We ran r²SCAN ΔSCF on r²SCAN+rVV10 geometries on an N atom (bonded to 2 C and Hf) of intact adsorbed HfCp(NMe2)3 on amorphous HfO2 with 6.7 F per nm² (coverage 0.84 per nm²) (remark: not checked against measurements; one small patch, and a learned potential made the glass; the surface is metastable, as it has a lower form) and found that its core-level N 1s binding-energy shift relative to N bonded to 2 C and Hf in gaseous HfCp(NMe2)3, a mean over 3 such atoms is 0.81 eV, its initial state contribution to the N 1s XPS shift relative to N bonded to 2 C and Hf in HfCp(NMe2)3 vapour, mean of 3 such atoms is 1.84 eV and its screening part of the nitrogen 1s chemical shift, ref. N bound to 2 C and Hf in gaseous (C5H5)Hf(NMe2)3, averaged over 3 such atoms is -1.03 eV.
When a bilayer of GaSe-type GaInSe2 (Se-In-Ga-Se from the bottom) on SnSe2 in AbC BaaB stacking (sites lettered from the bottom, anions in capitals, strained to a common lattice) is calculated with HSE06-D3(BJ) on r²SCAN+rVV10 geometries (remark: not checked against measurements; sensitive to the layer spacing, which this method didn't relax), the energy relative to AbC AccA stacking is 10.08 meV per unit cell.
We ran collision-limit rate theory on PBE0-D3(BJ)//ωB97X-D3(BJ) on the gas-phase reaction RhCl₂I + HI → RhClI₂ + HCl (remark: the same calculation in ωB97M-V missed its lab check on rates; no saddle was found, and the real rate may be far lower; a ground state's spin is unsure; needs a change of spin, so may be far slower) and found that its log10 of the upper limit to the high-pressure rate constant (cm³ molecule⁻¹ s⁻¹) for the singlet pathway at 100 °C is -9.6, its log10 of the upper limit to the high-pressure rate constant (cm³ molecule⁻¹ s⁻¹) for the singlet pathway at 200 °C is -9.6, its log10 of the upper limit to the high-pressure rate constant (cm³ molecule⁻¹ s⁻¹) for the singlet pathway at 300 °C is -9.5 and its log10 of the upper limit to the high-pressure rate constant (cm³ molecule⁻¹ s⁻¹) for the singlet pathway at 400 °C is -9.5.
When a free-standing 1.13 nm thick (10-11) film of TaSi2 [P6222] (29 atomic layers, both faces Si-terminated and cut 0.67 Å above the next Si layer, 300 K, current along [1-210]) is calculated with RPBE on rescaled r²SCAN geometries (remark: not checked against measurements), the ballistic conductance per unit width is 3.71 G₀/nm, the ballistic conductance normalised to cross-sectional area is 0.252 ×10¹⁵ S/m², the ballistic G/A as a fraction of the bulk value is 0.683 and the conductivity normalised by its bulk value at the same constant τ is 0.340.
We ran ωB97M-V/SMD//B3LYP-D4 with 12 explicit outer waters on [Co(C₈H₄O₄)(H₂O)₅] in water (octahedral, quartet, ligand bound by 1 carboxyl O; ligand, in any protonation state: phthalate) and found that its total IAO charge of the explicit outer hydration shell is -0.03 e.
We ran RPBE//r²SCAN+rVV10 on the etch step (*O)3Si(OH) + HF(g) + HF(g) → (*O)3SiF + HF(g) + H2O(g) (HF replacing OH, with a second HF as the proton's relay) on amorphous SiO₂ surface with 1.4 free OH/nm² (at the Si that starts bonded to O at 1.62, O at 1.63, O at 1.65 and O at 1.66 Å, whose 1.62 Å bond breaks, 1.45 nm² cell) (remark: r2SCAN+rVV10 missed its lab check on barriers; a higher saddle may lie on the way; one patch of a glass that a learned potential made; one site of one small amorphous model; the barrier may be largely the molecule's release from another site; the surface is metastable, as it has a lower form) and found that its forward barrier from the adsorbed state is 0.99 eV, its transition-state energy relative to the separated reactants is 0.33 eV and its transition-state energy relative to the adsorbed products is 0.82 eV.
We ran r²SCAN on GaAs (F-43m) with Zr replacing 3.12% of the Ga atoms (6.9×10²⁰ cm⁻³) (periodic array of neutral dopants, at the undoped r2SCAN lattice, no spin-orbit coupling) (remark: not checked against measurements; one dopant per cell can't show mixed charge states) and found that its number of free charge carriers in the host bands per impurity atom is 0.00.
When gaseous Rh(SiH3)(CO)4 (name: tetracarbonyl(silyl)rhodium) is calculated with binary-encounter-Bethe (BEB) theory on G0W0 levels//ωB97X-D3(BJ) (remark: not checked against measurements), the Maxwellian-averaged ionization rate coefficient at an electron temperature of 2 eV is 5.7e-16 m³/s, the Maxwellian-averaged ionization rate coefficient at an electron temperature of 3 eV is 4.3e-15 m³/s, the Maxwellian-averaged ionization rate coefficient at an electron temperature of 5 eV is 2.7e-14 m³/s and the Maxwellian-averaged ionization rate coefficient at an electron temperature of 10 eV is 1.4e-13 m³/s.
We ran ωB97X-D3(BJ) on the gas-phase insertion reaction of SiF₂ with HfF₄ giving Hf(SiF₃)F₃ and found that its molar entropy of the transition structure for elementary step 2 of 2 on the singlet PES relative to the separated reactants (298 K, 1 bar) is -135.6 J/(mol K) and its zero-point correction to the barrier measured from the separated reactants for step 2 of 2 on the singlet pathway is 2.2 kJ mol⁻¹.
We ran ωB97M-V/SMD//B3LYP-D4 on the aqueous cleavage of the Si-H bond of SiH-H on an edge of a ten-atom cage cut from silicon and capped with H, as on a (100) face (a cluster model of silicon) by OH⁻ with N(CH3)4⁺ (3 further explicit waters, etchant at 1 mol/L, its parts already together, associative path) (remark: this method missed its lab check) and found that its electronic energy of the pre-reaction complex with respect to the separated reactants is -34.5 kJ mol⁻¹, its relative electronic energy of TS1 (Si–O bond forming, separated reactants = 0) is -29.2 kJ mol⁻¹, its electronic energy of intermediate 1 (adduct) referenced to the infinitely separated reactants is -60.9 kJ mol⁻¹, its ΔE(TS2, Si–H cleavage) relative to separated reactants is -11.4 kJ mol⁻¹, its electronic energy ΔE of intermediate 2 (after bond scission, with a new group bound to the centre) referenced to the free reactants is -6.8 kJ mol⁻¹ and its third-step (H transfer) transition-state electronic energy relative to the reactants at infinite separation is -3.8 kJ mol⁻¹.
When Cu replacing Si at the Σ3 (112)[11̄0] symmetrical tilt grain boundary in C1 CoSi₂ (one solute atom per 1.04 nm²) is calculated with PBEsol (remark: not checked against measurements), the min E_seg vs. substitutional solute in bulk CoSi₂ (E_seg < 0: segregation favored) is -1.13 eV.
When an In atom (bonded to 6 O; 3.11 Å from the defect) at interstitial H (charge -1; as H on metal; nearest metals In at 1.9 Å, In at 1.9 Å, In at 2.5 Å, In at 3.1 Å and In at 3.4 Å) in a-InZnO (In:Zn = 2:1) is calculated with HSE06 on r²SCAN geometries (remark: such values missed their lab check, which had only other elements; a learned potential made the glass; the structure isn't a minimum in HSE06; usually not the lowest form at this charge; includes a lasting rearrangement of the glass), the ¹¹⁵In NMR quadrupolar coupling parameter C_Q is 205 MHz.
When Se on P's site next to a vacancy of In in zinc-blende InP [F-43m] (in its lowest form at each charge) is calculated with HSE06, the double acceptor level (-2/-1) above Ev is 0.70 eV, the pressure dependence of the (-1/-2) level above EV, d(ET − EV)/dP is -32 meV/GPa and the pressure coefficient of EC − ε(-1/-2) is 121 meV/GPa.
When an O atom (bonded to 3 In and 1 Zn; 2.70 Å from the defect) at an O vacancy holding one H (charge -1; as H on metal; the missing O was bonded to 3 In and 1 Zn; nearest metals In at 1.6 Å, In at 2.0 Å, Zn at 2.1 Å, In at 2.7 Å and In at 3.4 Å) in amorphous indium gallium zinc oxide with an atomic ratio of In:Ga:Zn = 5:1:3 is calculated with r²SCAN (remark: not checked against measurements; a learned potential made the glass; it may ionize in a larger cell; metals trap two of the electrons, and in HSE06 such forms are almost never as stable as charge +1; without the cell's charged background, about 0.2 eV higher per unit of positive charge; with the core hole its sign may differ), the initial-state chemical shift of the O 1s binding energy from its mean in the defect-free film is 0.05 eV and the initial-state O 1s core-level binding energy shift relative to the same atom in the defect-free structure is -0.02 eV.
When the band of the bend of OH bonded to Si (5 modes per cell) at the reacting site after the step O-H* + MoO2Cl2 → O-MoO2Cl* + HCl on fully OH-covered Si-face 4H-SiC(0001) surface (one OH on each surface Si) (1.0 nm² cell) is calculated with r²SCAN+rVV10 (remark: an idealized termination; the product may have lower forms), the min. harmonic freq. in the band is 927 1/cm, the position of the band's highest-lying mode in the harmonic approximation is 1000 1/cm, the ν̃_harm (E ⊥ surface) is 993 1/cm and the harmonic frequency ω as probed by a surface-parallel IR field is 980 1/cm.
We ran r²SCAN molecular dynamics on the recoil ejection of RuO from the surface of initially clean Ru(101̄0) with 13.1 O atoms added per nm² (kick along the outward normal to the group RuO as a whole with ligands that it shared with its neighbours, which has 8 Ru-Ru, 2 Ru-O and 2 O-Ru bonds to the surface and whose Ru lies 1.59 Å below the highest atom, 0.92 nm² cell at 0 K, one trajectory after a recoil of 10.74 eV) and found that its ΔE_pot at 13.91 fs is 1.67 eV, its ΔE_pot at 27.79 fs is 2.80 eV, its ΔE_pot at 42.79 fs is 3.81 eV, its ΔE_pot at 59.58 fs is 4.35 eV, its ΔE_pot at 80.44 fs is 6.09 eV and its ΔE_pot at 107.44 fs is 7.87 eV.
When the reaction OH* + EtOH → OEt* + H2O (surface group's replacement) on OH-terminated amorphous InGaZnO₄ (6.9 OH nm⁻²) (1.16 nm² cell) is calculated with transition-state theory on r²SCAN+rVV10 (remark: not checked against measurements; one patch of a glass that a learned potential made; the barrier may be largely the molecule's release from another site; the products lie above the transition state), the log10 of the barrier-crossing rate in s⁻¹ per vacant site from the gas phase at 300 °C and 1 Torr is 4.2, the log10 of the barrier-crossing rate in s⁻¹ per vacant site from the gas phase at 400 °C and 1 Torr is 3.6, the log10(k/s⁻¹) from the adsorbed state at 100 °C is 4.3, the log10(k/s⁻¹) from the adsorbed state at 200 °C is 6.1, the log10(k/s⁻¹) from the adsorbed state at 300 °C is 7.3 and the log10(k/s⁻¹) from the adsorbed state at 400 °C is 8.1.
We ran r²SCAN ΔSCF on r²SCAN+rVV10 geometries on a surface Zn atom (bonded to 5 O, and to Cl of the adsorbate; 1.0 Å below the adsorbate-free surface's top heavy atom) beside intact adsorbed BCl3 on (0001) face of wurtzite-structure ZnO after hydroxylation, carrying 5.6 OH bridges per nm² (coverage 0.92 per nm²) (remark: its lab check passed, but had no case like this; the slab has an unscreened polarization field; the slab's own field lowers the top's lines by roughly 0.2 eV against the substrate's; at best metastable, as a reacted form is lower; a bond of the surface opens) and found that its Zn 2p3/2 binding energy shift relative to the substrate peak is 0.00 eV and its initial-state term of ΔEB(Zn 2p3/2) relative to the substrate line is -0.43 eV.
We ran r²SCAN on silicon impurity at the Σ5 (210)[001] symmetric tilt boundary in fcc aluminum (1.12 solute atoms per nm²) (remark: this method missed its lab check) and found that its min. E_seg, E(most stable segregation site) − E(most stable site in bulk Al) is -0.34 eV.
When Cl incorporated on the Se sublattice complexed with Li incorporated on the Zn sublattice in zinc blende ZnSe [F4̄3m] (charge 0, C3v symmetry, atom: the defect's Li, with 1 Cl and 3 Se as neighbours) is calculated with r²SCAN, the highest single-atom vibrational wavenumber with all other atoms frozen is 360 1/cm, the middle principal Einstein frequency of the atom with the rest of the lattice held fixed is 359 1/cm and the lowest principal Einstein frequency of the atom with the rest of the lattice held fixed is 307 1/cm.
We ran r²SCAN on one impact of a neutral 15 eV Ar atom on clean Si(100)-p(2×2) (buckled dimers) + 10.2 Cl/nm² (incident along the normal, on a line that passes 1.55 Å from Cl 0.7 Å below the top and 1.81 Å from Cl 1.9 Å below the top, slab at 0 K) (remark: not checked against measurements; one trajectory, not a mean) and found that its E_final − E_initial (relaxed slab + outgoing species at rest vs. untouched slab + free projectile) is 1.74 eV.
When diffusion of the pair of substitutional C and a vacancy on N sites in bulk rock-salt TiN is calculated with PBEsol (remark: not checked against measurements), the Em is 4.42 eV.
We ran HSE06 on F on O's site in a stack of amorphous HfO2 between Ru(0001) electrodes (4.0 Å from the electrode's outer plane at interface 1, in the amorphous HfO2, at a site bonded to 3 Hf, 10.5×10¹³ per cm²) (remark: one site in one model; the defect moves or rebonds away from this site; run without spin; not checked against measurements) and found that its formation energy at the Fermi energy of the electrode, using F₂ and O₂ molecules as chemical potential references is -0.57 eV.
When a monolayer of SnTe isostructural with SnS (at +4% biaxial strain, in a form that is relaxed from a start with the two planes slid opposite ways, and the metals close together between the chalcogens, on the polar form's lattice) is calculated with r²SCAN (remark: not checked against measurements), the energy referenced to the polar state is 132.44 meV per 4-atom cell.
When a Cl atom (in Cl2Si; bonded to Si; one of 2 alike) of reacted SiH2Cl2 (split into Cl2Si (on Pt) and 2 × H (on Pt)) on clean Pt(111) (coverage 0.94 per nm²) is calculated with r²SCAN ΔSCF on r²SCAN+rVV10 geometries (remark: not checked against measurements; other products may be lower), the BE(Cl 2p3/2) + Φ(adsorbate-free surface) − BE(Cl 2p3/2, Cl bonded to Si in SiH₂Cl₂ gas) is -1.94 eV, the Cl 2p3/2 BE shift, initial-state part (adsorbate-free surface WF added, reference: Cl bonded to Si in gas-phase SiH₂Cl₂) is 0.61 eV and the electronic relaxation part of the work-function-corrected chlorine 2p3/2 XPS shift vs. Cl attached to Si in SiH₂Cl₂ vapour (Φ of the adsorbate-free surface added) is -2.55 eV.
When B on Si's site next to Ge on Si's site in beta-Si3N4 [P63/m] (charge 0, spin 1/2, about Cs symmetry, nucleus: Ge with 4 N at 1.81 to 1.89 Å, part of the defect, 1.89 Å from the atom with the most spin) is calculated with r²SCAN on HSE06 geometries, the e²qQ/h of ⁷³Ge is 14.7 MHz and the atomic spin population (Voronoi partitioning) is -0.006 electrons.
When F at the fcc Cu Σ27(115)[11̄0] symmetric tilt grain boundary (one solute atom per 1.00 nm²) is calculated with PBEsol (remark: the same calculation in r2SCAN missed its lab check), the ΔE_seg for the most stable segregation site, bulk Cu substitutional reference (negative = attractive) is -0.36 eV.
When an In atom (bonded to 6 O; 3.71 Å from the defect) at an O vacancy with one H 2.8 Å away (charge -1; as H on metal; the missing O was bonded to 2 In and 1 Zn; the metals nearest to the vacant site are In at 1.8 Å, Zn at 1.9 Å, In at 2.5 Å, Zn at 2.7 Å and In at 3.6 Å) in a-InZnO (In:Zn = 5:1) is calculated with LAK on r²SCAN geometries (remark: such values missed their lab check, which had only other elements; a learned potential made the glass; it may ionize in a larger cell; metals trap two of the electrons, and in HSE06 such forms are almost never as stable as charge +1), the ¹¹⁵In NMR quadrupolar coupling parameter C_Q is -225 MHz.
When (100) cleavage of indium monoarsenide [F4̄3m] (with a stepped cut in a cell of 6.11 × 6.11 Å) is calculated with r²SCAN+rVV10 on r²SCAN geometries (remark: not checked against measurements; the clean faces are a reconstruction, which may need heat to form; may depend on the slab's thickness), the relaxed work of separation W_sep for the lowest-energy structure found with r2SCAN (both surfaces combined) is 1.712 J/m².
We ran LAK on r²SCAN geometries on an O atom (bonded to 2 In and 2 Zn at 1.99 to 2.20 Å) in amorphous In-Ga-Zn oxide (In:Ga:Zn = 5:1:6) (defect-free, quenched sample 7) (remark: such values missed their lab check; a learned potential made the glass) and found that its ¹⁷O quadrupole coupling constant (C_Q) is 2.06 MHz.
When C incorporated on the Si sublattice in zircon (ZrSiO₄) is calculated with r²SCAN, the number of singly occupied orbitals in the +2 charge state is 0.0, the number of singly occupied orbitals in the +1 charge state is 1 and the number of singly occupied orbitals in the 0 charge state is 0.0.
We ran transition-state theory on r²SCAN+rVV10 with PBEsol's prefactor on a single Mn adatom at a square-microfacet (A-type) step on the Rh(111) surface (remark: this method missed its lab check on barriers; the slab's magnetism may be an artefact; the prefactor is assumed, and may be tenfold off) and found that its frequency per pathway of exchange descent at the step edge at 25 °C is 3.0 s⁻¹, its frequency per pathway of exchange descent at the step edge at 100 °C is 730 s⁻¹, its frequency per pathway of exchange descent at the step edge at 250 °C is 380000 s⁻¹ and its frequency per pathway of exchange descent at the step edge at 400 °C is 1.2e+07 s⁻¹.